Computed values

NbMoCu6 (P4/mmm) was studied in DFT (PBEsol), where its elastic constant C33 equals 214.6 GPa, its elastic constant C44 equals 119.9 GPa, its Poisson's ratio (Hill average) equals 0.362, its longitudinal speed of sound in a polycrystal equals 5.380 km/s, its transverse speed of sound in a polycrystal equals 2.501 km/s and its elastic Debye temperature equals 359.8 K.

TiCoSi (P4/nmm) was studied in hybrid DFT (HSE06), where its elastic constant C33 equals 378.2 GPa, its elastic constant C44 equals 97.26 GPa, its Poisson's ratio (Hill average) equals 0.268, its longitudinal speed of sound in a polycrystal equals 7.605 km/s, its transverse speed of sound in a polycrystal equals 4.280 km/s and its elastic Debye temperature equals 603.5 K.

AgZnSbO4 (I-4) was studied in DFT (PBEsol), where its elastic constant C33 equals 54.99 GPa, its elastic constant C44 equals 14.47 GPa, its Poisson's ratio (Hill average) equals 0.419, its longitudinal speed of sound in a polycrystal equals 3.611 km/s, its transverse speed of sound in a polycrystal equals 1.345 km/s and its elastic Debye temperature equals 178.7 K.

Within hybrid DFT (HSE06), Mg2NiCu3 (R-3m) is found to have an elastic constant C33 of 170.6 GPa, an elastic constant C44 of 42.66 GPa, a Poisson's ratio (Hill average) of 0.297, a longitudinal speed of sound in a polycrystal of 5.188 km/s, a transverse speed of sound in a polycrystal of 2.786 km/s and an elastic Debye temperature of 382.9 K.